Q: What does r2SCAN give for ScAl₃O₆ (Cc, #9)?
A: The ρ is 3.68 g/cm^3, the ΔE vs. competing phases is 93 meV/atom and the cohesive energy of the solid is 6.54 eV/atom.

Q: What does r²SCAN fit to orders give for CuFeO(AsO₄) (C2/c, #15) (transition: Néel)?
A: The mean-field T_N from exchange constants fitted to magnetic orderings is 395 K, the Curie–Weiss temperature Θ_CW from exchange parameters fitted to magnetic orderings is -366 K, the magnon bandwidth W from a fit to the energies of magnetic configurations is 111 meV and the magnon velocity from energy mapping is 23.6 km s⁻¹.